Calculated properties

trigonal Sr$_{3}$MgSb$_{2}$O$_{9}$ (P$\bar{3}$m1), holes | r2SCAN+SOC | Seebeck coefficient (1e+18 cm⁻³ doping, 600 K) 793 μV K⁻¹ | Seebeck coefficient (1e+19 cm⁻³ doping, 600 K) 594 μV K⁻¹ | Seebeck coefficient (1e+20 cm⁻³ doping, 600 K) 397 μV K⁻¹ | Seebeck coefficient (1e+21 cm⁻³ doping, 600 K) 204 μV K⁻¹
high-pressure clinoenstatite (MgSiO$_{3}$), conduction electrons | r2SCAN+SOC | Seebeck coefficient (1e+18 cm⁻³ doping, 600 K) -474 μV K⁻¹ | Seebeck coefficient (1e+19 cm⁻³ doping, 600 K) -279 μV K⁻¹ | Seebeck coefficient (1e+20 cm⁻³ doping, 600 K) -110 μV K⁻¹
orthorhombic MgAl$_{2}$S$_{4}$ (Pnma), holes | r2SCAN+SOC | Seebeck coefficient (1e+18 cm⁻³ doping, 600 K) 756 μV K⁻¹ | Seebeck coefficient (1e+19 cm⁻³ doping, 600 K) 558 μV K⁻¹ | Seebeck coefficient (1e+20 cm⁻³ doping, 600 K) 361 μV K⁻¹ | Seebeck coefficient (1e+21 cm⁻³ doping, 600 K) 172 μV K⁻¹
CaZn(AsO4)F (C2/c), electrons | HSE06+SOC | Seebeck coefficient (1e+18 cm⁻³ doping, 600 K) -472 μV K⁻¹ | Seebeck coefficient (1e+19 cm⁻³ doping, 600 K) -277 μV K⁻¹ | Seebeck coefficient (1e+20 cm⁻³ doping, 600 K) -108 μV K⁻¹
orthorhombic Ba$_{2}$LaSnS$_{5}$ (Cmc2$_{1}$), conduction electrons | HSE06+SOC | Seebeck coefficient (1e+18 cm⁻³ doping, 600 K) 3 μV K⁻¹ | Seebeck coefficient (1e+19 cm⁻³ doping, 600 K) 3 μV K⁻¹ | Seebeck coefficient (1e+20 cm⁻³ doping, 600 K) 3 μV K⁻¹ | Seebeck coefficient (1e+21 cm⁻³ doping, 600 K) 1 μV K⁻¹
monoclinic CuInSeS (Cc), holes | r2SCAN+SOC (remark: The undoped crystal's own electrons and holes change the coefficient by 10 μV/K or more up to 10¹⁸ per cm³ at 300 K, up to 10¹⁹ at 600 K and up to 10²⁰ at 900 K, and the second set's often at heavier doping and lower temperature too. Those values, of which some even have their sign reversed, hang on the gap, and on giving electrons and holes the same relaxation time. r2SCAN usually makes a gap too narrow. HSE06 gives these bands a gap of 1.00 eV) | Seebeck coefficient (1e+18 cm⁻³ doping, 600 K) -110 μV K⁻¹ | Seebeck coefficient (1e+19 cm⁻³ doping, 600 K) 320 μV K⁻¹ | Seebeck coefficient (1e+20 cm⁻³ doping, 600 K) 302 μV K⁻¹ | Seebeck coefficient (1e+21 cm⁻³ doping, 600 K) 132 μV K⁻¹
tetragonal Ba$_{2}$TiO$_{4}$ (I4/mmm), conduction electrons | HSE06+SOC | Seebeck coefficient (1e+18 cm⁻³ doping, 600 K) -600 μV K⁻¹ | Seebeck coefficient (1e+19 cm⁻³ doping, 600 K) -402 μV K⁻¹ | Seebeck coefficient (1e+20 cm⁻³ doping, 600 K) -204 μV K⁻¹ | Seebeck coefficient (1e+21 cm⁻³ doping, 600 K) -41 μV K⁻¹
tetragonal AgAlTe$_{2}$ (I$\bar{4}$2d), conduction electrons | r2SCAN+SOC | Seebeck coefficient (1e+18 cm⁻³ doping, 600 K) -339 μV K⁻¹ | Seebeck coefficient (1e+19 cm⁻³ doping, 600 K) -160 μV K⁻¹ | Seebeck coefficient (1e+20 cm⁻³ doping, 600 K) -79 μV K⁻¹
TiSnS3 (Pnma), holes | r2SCAN+SOC (remark: The undoped crystal's own electrons and holes change the coefficient by 10 μV/K or more up to 10¹⁹ per cm³ at 600 K and up to 10²⁰ at 900 K, and the second set's often at heavier doping and lower temperature too. Those values hang on the gap, and on giving electrons and holes the same relaxation time. r2SCAN usually makes a gap too narrow. HSE06 gives these bands a gap of 0.82 eV) | Seebeck coefficient (1e+18 cm⁻³ doping, 600 K) 138 μV K⁻¹ | Seebeck coefficient (1e+19 cm⁻³ doping, 600 K) 306 μV K⁻¹ | Seebeck coefficient (1e+20 cm⁻³ doping, 600 K) 185 μV K⁻¹ | Seebeck coefficient (1e+21 cm⁻³ doping, 600 K) 46 μV K⁻¹
monoclinic La$_{2}$Ti$_{2}$O$_{5}$Se$_{2}$ (C2/m), conduction electrons | r2SCAN+SOC (remark: The undoped crystal's own electrons and holes change the coefficient by 10 μV/K or more up to 10¹⁹ per cm³ at 900 K, and the second set's often at heavier doping and lower temperature too. Those values hang on the gap, and on giving electrons and holes the same relaxation time. r2SCAN usually makes a gap too narrow. HSE06 gives these bands a gap of 1.50 eV) | Seebeck coefficient (1e+18 cm⁻³ doping, 600 K) -628 μV K⁻¹ | Seebeck coefficient (1e+19 cm⁻³ doping, 600 K) -436 μV K⁻¹ | Seebeck coefficient (1e+20 cm⁻³ doping, 600 K) -244 μV K⁻¹ | Seebeck coefficient (1e+21 cm⁻³ doping, 600 K) -92 μV K⁻¹
rhombohedral KBiS$_{2}$ (R$\bar{3}$m), holes | r2SCAN+SOC (remark: The undoped crystal's own electrons and holes change the coefficient by 10 μV/K or more up to 10¹⁸ per cm³ at 900 K, and the second set's often at heavier doping and lower temperature too. Those values hang on the gap, and on giving electrons and holes the same relaxation time. r2SCAN usually makes a gap too narrow. HSE06 gives these bands a gap of 1.54 eV) | Seebeck coefficient (1e+18 cm⁻³ doping, 600 K) 842 μV K⁻¹ | Seebeck coefficient (1e+19 cm⁻³ doping, 600 K) 644 μV K⁻¹ | Seebeck coefficient (1e+20 cm⁻³ doping, 600 K) 445 μV K⁻¹ | Seebeck coefficient (1e+21 cm⁻³ doping, 600 K) 245 μV K⁻¹
ZnS2O7 (P-1), holes | HSE06+SOC (remark: The holes are so heavy that they may hop rather than move in bands, which the calculation assumes) | Seebeck coefficient (1e+18 cm⁻³ doping, 600 K) 779 μV K⁻¹ | Seebeck coefficient (1e+19 cm⁻³ doping, 600 K) 581 μV K⁻¹ | Seebeck coefficient (1e+20 cm⁻³ doping, 600 K) 382 μV K⁻¹ | Seebeck coefficient (1e+21 cm⁻³ doping, 600 K) 183 μV K⁻¹